* hexagonal GaMgZn (P63/mmc, #194): PET-OMat-S (machine-learned potential) lowest optical phonon at the zone centre (negative if imaginary) -45.71 cm⁻¹
* Ba4Sr3MgGe4 (Pm): GW (G0W0@r2SCAN) theoretical smallest direct gap 0.470 eV
* monoclinic strontium pyrovanadate (C2/m, #12): hybrid DFT (HSE06) energy of formation -2.91 eV per atom
* tetragonal Au2NiPd3 (P4/mmm, #123), in the Pd3NiCu2 lattice: DFT-PBEsol bulk modulus 325 GPa
* monoclinic O6SnY2Zn (C2/m, #12): hybrid DFT (HSE06) volume 12.5 Å³ per atom
* ZrNb3Pt8 (Immm): TM theoretical band gap 0.00 eV
* trigonal MgMnO6Te (P312, #149): DFT-PBEsol (remark: not the ground state) Poisson's ratio (Hill average) 0.269, longitudinal speed of sound in a polycrystal 6.596 km/s, transverse speed of sound in a polycrystal 3.708 km/s, elastic Debye temperature 556.1 K
* monoclinic Hg2MgTe6Zn3 (C2, #5): hybrid DFT (HSE06) theoretical smallest direct gap 1.478 eV